Simulation summary

Task: estimate the DFT (PBEsol) result for Zr3NbFe2 (P4/mmm) (on the lattice of Ti3NbFe2).
Answer: density of states within about 0.2 eV of the Fermi level 0.684 states/eV per atom, shear modulus (Hill average) 66.94 GPa, Young's modulus (Hill average) 186.7 GPa, elastic constant C11 437.8 GPa, elastic constant C12 229.2 GPa and elastic constant C13 257.0 GPa

Task: estimate the DFT (PBEsol) result for Y3PdZn2 (P4/mmm).
Answer: density of states within about 0.2 eV of the Fermi level 0.688 states/eV per atom

Task: estimate the MS-PBEl result for ordered W1.5Mo1.5Ni (#99) (+3% shear strain between [001] and [110]).
Answer: density of states within about 0.2 eV of the Fermi level 0.799 states/eV per atom

Task: estimate the r2SCAN meta-GGA result for MgNi2Zn3Si2 (P3m1).
Answer: density of states within about 0.2 eV of the Fermi level 0.308 states/eV per atom

Task: estimate the SCAN result for Hf2V3Co (#166) (at 5 GPa).
Answer: density of states within about 0.2 eV of the Fermi level 0.730 states/eV per atom

Task: estimate the r2SCAN meta-GGA result for Sc2MnNi2 (#71) (remark: not the ground state).
Answer: density of states within about 0.2 eV of the Fermi level 0.683 states/eV per atom, spin polarisation near the Fermi level 2.30 % and largest spin moment on one atom 3.780 μB

Q: What does DFT (PBEsol) give for PdAuAgIn (#216)?
A: The density of states within about 0.2 eV of the Fermi level is 0.322 states/eV per atom and the mean Fermi velocity is 11.57 10⁵ m/s.

Task: estimate the DFT (PBEsol) result for ThCr2Si2-type NpFe2Ge2 (remark: doubtful).
Answer: density of states within about 0.2 eV of the Fermi level 2.425 states/eV per atom, spin polarisation near the Fermi level 75.17 % and largest spin moment on one atom 3.354 μB

Q: What does HSE03 give for Ti6CoAg (#139)?
A: The density of states within about 0.2 eV of the Fermi level is 0.852 states/eV per atom.

Q: What does r²SCAN+D3(BJ) give for PNO2H6 (C2/m)?
A: The density of states within about 0.2 eV of the Fermi level is 0.528 states/eV per atom.

Task: estimate the HSE06 hybrid DFT result for TiPtGe (#129) (+0.75% biaxial strain in the (001) plane).
Answer: density of states within about 0.2 eV of the Fermi level 0.214 states/eV per atom

Task: estimate the SCAN result for PtAg3Cu4 (#25).
Answer: density of states within about 0.2 eV of the Fermi level 0.237 states/eV per atom

Task: estimate the DFT-LDA result for Ti2W2Co2NiPt (#65) (+1% biaxial strain in the (001) plane).
Answer: density of states within about 0.2 eV of the Fermi level 0.960 states/eV per atom

Q: What does rMS-RPBEl give for CaNbS3 (#221) (on the lattice of SrNbS3)?
A: The density of states within about 0.2 eV of the Fermi level is 0.288 states/eV per atom.

Task: estimate the GFN1-xTB (tight binding) result for Zr3S3Se2Te (#8) (-3% biaxial strain in the (001) plane).
Answer: density of states within about 0.2 eV of the Fermi level 0.882 states/eV per atom

Task: estimate the DFT-LDA result for Ti4O5 (I4/m) (+2% biaxial strain in the (001) plane, other dimensions held).
Answer: density of states within about 0.2 eV of the Fermi level 0.494 states/eV per atom